| Compound | Case | Theory | Remark | Result |
|---|---|---|---|---|
| CH2NC/Mo(110) | - | rev-vdW-DF2 | this method missed its lab check | formation energy w.r.t. CH4(g) + NH3(g) + H2(g) 1.84 eV |
| atomic H adsorbed on Ru(0001) precovered with 2.5 chd per nm² | 1.59 nm² cell, chd: 1,3-cyclohexadiene | r2SCAN+rVV10//rev-vdW-DF2 | the same calculation in rev-vdW-DF2 missed its lab check on clean surfaces | H2(g)-referenced formation energy -0.59 eV |
| SiI2OH adsorbate on the silicon-terminated (112) face of tetragonal-phase MoSi2 | - | rev-vdW-DF2 | this method missed its lab check; some starts fell apart, so it may be short-lived | formation energy ΔE_f with respect to gaseous H2O, SiH4, HI and H2 -3.64 eV |
| MoO2(HCl)(NH)* on the Mo/N-terminated β-Mo2N(001) surface | - | optB88-vdW//rev-vdW-DF2 | the same calculation in rev-vdW-DF2 missed its lab check; some starts fell apart, so it may be short-lived | ΔE_form, energy zero set by solid Mo and HCl, NH3, H2O and H2 gases -3.13 eV |
| CH3CCHC adsorbed on CoSi2(110) exposing both Co and Si atoms | - | RPBE//rev-vdW-DF2 | the same calculation in rev-vdW-DF2 missed its lab check | formation energy referenced to gas-phase CH4 and H2 5.49 eV |
| TiF2 adsorbed on Ti5Si3(0001) exposing both Si and Ti atoms | - | RPBE//rev-vdW-DF2 | the same calculation in rev-vdW-DF2 missed its lab check; its magnetic state may differ from rev-vdW-DF2's; the program warned about an electronic state | energy of formation from Ti(s), HF(g) and H2(g) -3.95 eV |
| an interstitial O2 molecule in amorphous InGaZnO4 of low density (4.75 g/cm³) | at a site beside a void where it rests at charge 0 as a triplet O2 molecule, with O bonded to no metal, and O bonded to no metal, Fermi level at the conduction band minimum, against O2 gas | DD-PBE0 | a learned potential made the glass; not checked against measurements, and a related check on crystals missed; without dispersion; one site in one model | E_form, charge state 0 0.00 eV; E_form, charge state -1 -0.99 eV |
| F at an interstitial site in amorphous In-Ga-Zn oxide (In:Ga:Zn = 4:2:3 at. ratio) | averaged across sites, E_F at the CBM, relative to half the F2 energy | DD-PBE0 | a learned potential made the glass; not checked against measurements | E_form, charge state -1 -3.52 eV |
| near-interface H interstitial at Al2O3 on GaN(0001) | 3.7 Å into the amorphous Al2O3 from interface 1, the Ga face, (0001), of GaN against Al2O3, bonded to 1 O at charge +1, bonded to 1 Al at charge -1, Fermi level at the VBM of GaN, against H2 molecules | r²SCAN | one site in one model; not checked against measurements | E_form(q = 0) 2.29 eV; E_form(q = -1) 2.83 eV |
| oxygen vacancy near the a-HfO2/a-In2O3 interface | 6.5 Å into a-In2O3 from interface 2, 4 In neighbors, E_F = E_VBM(a-In2O3), O2 molecule reference | HSE | one site in one model; not converged with the cell's size; not checked against measurements | E_form(q = +1) 1.43 eV; E_form(q = 0) 3.43 eV |
| CH2CNHCH/Co(0001) | - | r2SCAN+rVV10//rev-vdW-DF2 | the same calculation in rev-vdW-DF2 missed its lab check | formation energy w.r.t. CH4(g) + NH3(g) + H2(g) 4.18 eV |
| Si2/Rh(111) | - | rev-vdW-DF2 | this method missed its lab check; an adsorbate's atoms are at most weakly bonded to each other; some starts fell apart, so it may be short-lived | formation energy referenced to gas-phase SiH4 and H2 -2.88 eV |